Computed values

H interstitial defect in a low-density amorphous InGaZnO₄ network (5.53 g cm⁻³), mean over samples by HISS (remark: a learned potential made the glass; the activation energy is too high, to judge by measurements) => E_m (long-range, from the deepest site), q = +1 1.52 eV